Within PBEsol on HSE06 geometries, a La–Ta defect pair (LaZr–TaHf) in ordered Hf0.5Zr0.5O2 (No. 7) (polar orthorhombic phase, Hf and Zr in alternate (001) planes, charge -1, spin 1/2, about C1 symmetry, nucleus: O with 1 Ta at 2.14 Å, 2 Zr at 2.14 to 2.29 Å and 1 Hf at 2.20 Å, 2.14 Å from the atom with the most spin) is found to have an isotropic ¹⁷O hyperfine constant A_iso of 1.80 MHz, a ¹⁷O anisotropic hfi parameter (A∥ − a)/2 of -2.74 MHz and an integrated spin magnetization in the atom's Voronoi volume of 0.035 electrons. Within HSE, a Ba–N defect pair (BaHf–NO) in monoclinic hafnia (charge +2, spin 1/2, on the O site with 3 Hf at a mean 2.08 Å, about C1 symmetry, nucleus: O with 1 N at 1.34 Å, 2 Hf at 2.11 to 2.53 Å and 1 Ba at 2.46 Å, 1.34 Å from the atom with the most spin) is found to have an isotropic ¹⁷O hyperfine constant A_iso of -13.6 MHz, a ¹⁷O anisotropic hfi parameter (A∥ − a)/2 of -26.4 MHz, a ¹⁷O quadrupolar coupling constant C_Q of -12.6 MHz, a quadrupolar asymmetry parameter η_Q of 0.44, an integrated spin magnetization in the atom's Voronoi volume of 0.139 electrons and an atomic s spin population ρ_s (PAW sphere) of 0.002 electrons. A N–Ti defect pair (NO–TiZr) in monoclinic zirconium dioxide (charge 0, spin 1/2, on the O site with 3 Zr at a mean 2.09 Å, about C1 symmetry, nucleus: O with 3 Zr at 2.14 to 2.23 Å and 1 Ti at 2.35 Å, 2.91 Å from the atom with the most spin) was studied in DD-PBE0 on HSE06 geometries (remark: this charge is never the stable one), where its isotropic ¹⁷O hyperfine constant A_iso equals -7.99 MHz, its ¹⁷O anisotropic hfi parameter (A∥ − a)/2 equals -3.04 MHz, its ¹⁷O quadrupolar coupling constant C_Q equals -1.30 MHz and its integrated spin magnetization in the atom's Voronoi volume equals 0.018 electrons. Within DD-PBE0 on HSE06 geometries, an Ir substitutional on Al (IrAl) in α-aluminum oxide (No. 167) (charge +1, spin 1/2, about C3 symmetry, nucleus: O with 4 Al at 1.85 to 1.97 Å, 4.38 Å from the atom with the most spin, mean of 3 alike) is found to have an isotropic ¹⁷O hyperfine constant A_iso of -1.39 MHz, a ¹⁷O anisotropic hfi parameter (A∥ − a)/2 of -0.50 MHz, a ¹⁷O quadrupolar coupling constant C_Q of 2.34 MHz and an integrated spin magnetization in the atom's Voronoi volume of 0.002 electrons. A Mg–Zn defect pair (MgGa–ZnGa) in β-gallium(III) oxide (No. 12) (charge 0, spin 1, on the Ga site with 4 O at a mean 1.84 Å and the Ga site with 6 O at a mean 2.00 Å, about C1 symmetry, nucleus: O with 1 Ga at 1.89 Å, 1 Zn at 1.98 Å and 1 Mg at 2.07 Å, with the most spin) was studied in HSE (remark: the ground state is unsure), where its isotropic ¹⁷O hyperfine constant A_iso equals -29.7 MHz, its ¹⁷O anisotropic hfi parameter (A∥ − a)/2 equals -61.0 MHz, its ¹⁷O quadrupolar coupling constant C_Q equals -11.9 MHz, its quadrupolar asymmetry parameter η_Q equals 0.26, its integrated spin magnetization in the atom's Voronoi volume equals 0.795 electrons and its atomic s spin population ρ_s (PAW sphere) equals 0.013 electrons. Within PBEsol on HSE06 geometries, a B–Ti defect pair (BMg–TiMg) in periclase (magnesia) (charge -1, spin 1, about Cs symmetry, nucleus: O with 5 Mg at 1.98 to 2.06 Å, 4.7 Å from the atom with the most spin) is found to have an isotropic ¹⁷O hyperfine constant A_iso of -4.31 MHz, a ¹⁷O anisotropic hfi parameter (A∥ − a)/2 of -0.60 MHz, a ¹⁷O quadrupolar coupling constant C_Q of 1.42 MHz and an integrated spin magnetization in the atom's Voronoi volume of 0.010 electrons. A Cu substitutional on Y (CuY) in cubic yttria (charge +2, spin 1, on the Y site with 6 O at a mean 2.28 Å, about C1 symmetry, nucleus: O with 1 Cu at 1.90 Å and 3 Y at 2.30 to 2.51 Å, 2.94 Å from the atom with the most spin) was studied in DD-PBE0 on HSE06 geometries (remark: a lower, rearranged state exists), where its isotropic ¹⁷O hyperfine constant A_iso equals -2.77 MHz, its ¹⁷O anisotropic hfi parameter (A∥ − a)/2 equals -2.98 MHz, its ¹⁷O quadrupolar coupling constant C_Q equals -7.09 MHz and its integrated spin magnetization in the atom's Voronoi volume equals 0.032 electrons. A Hf–vacancy defect pair (HfGe–VO) in α-quartz germania (No. 152) (charge +1, spin 1/2, about C1 symmetry, nucleus: O with 2 Ge at 1.73 to 1.77 Å, 1.77 Å from the atom with the most spin) was studied in DD-PBE0 on HSE06 geometries (remark: this charge is never the stable one), where its isotropic ¹⁷O hyperfine constant A_iso equals -106 MHz, its ¹⁷O anisotropic hfi parameter (A∥ − a)/2 equals -11.9 MHz, its ¹⁷O quadrupolar coupling constant C_Q equals -8.02 MHz and its integrated spin magnetization in the atom's Voronoi volume equals 0.078 electrons. A Sn substitutional on Hf (SnHf) in hafnium orthosilicate (No. 141) (charge +1, spin 1/2, about C1 symmetry, nucleus: O with 1 Si at 1.60 Å and 2 Hf at 2.11 to 2.26 Å, 2.63 Å from the atom with the most spin) was studied in PBEsol on HSE06 geometries, where its isotropic ¹⁷O hyperfine constant A_iso equals -0.99 MHz, its ¹⁷O anisotropic hfi parameter (A∥ − a)/2 equals -7.17 MHz, its ¹⁷O quadrupolar coupling constant C_Q equals -2.00 MHz and its integrated spin magnetization in the atom's Voronoi volume equals 0.044 electrons.